DFT results

r2SCAN+U predicts that FeO6Sr3Y (R-3c) (at 600 K) has a 100 × F_cubic/F_harmonic at classical thermal displacements of 19, a 4ph percentage of the scattering rate of heat-carrying modes of 11 and an off-diagonal contribution to lattice thermal conductivity in percent of 25.
r²SCAN gives Al4CoLa (Pmma) a vibrational free energy F_vib at T = 50 K of 42 meV per atom, a vibrational free energy F_vib at T = 100 K of 40 meV per atom, a vibrational free energy F_vib at T = 200 K of 27 meV per atom, a vibrational free energy F_vib at T = 298 K of 5 meV per atom, a vibrational free energy F_vib at T = 600 K of -106 meV per atom and a vibrational free energy F_vib at T = 1000 K of -311 meV per atom.